First-principles data

## CHOH adsorbed on Rh(111) already carrying 3.0 PF3 adsorbates per square nanometre, 1.01 nm² surface supercell
rev-vdW-DF2 results
remark: an adsorbed state may be short-lived
minimum adsorbate–surface C–Rh distance: 2.06 Å
intra-adsorbate C–H bond length: 1.11 Å
intra-adsorbate C–O bond length: 1.35 Å
intra-adsorbate O–H bond length: 0.99 Å